DFT results

## missing O atom with 2 F atoms added, near the boundary of amorphous HfO₂ on amorphous InGa₃Zn₂O₈, 6.3 Å from interface 1 on the amorphous InGa₃Zn₂O₈ side
DFT (r2SCAN) results
remark: one site in one model; shallow levels aren't counted
thermodynamically stable charge state for all Fermi levels in the gap of amorphous InGa₃Zn₂O₈: 0.00 e